DFT results

Formula, Symmetry, Theory, Splitting of the top two valence bands [eV]
GaCs₂BSe₄, C2, r²SCAN+rVV10, 0.22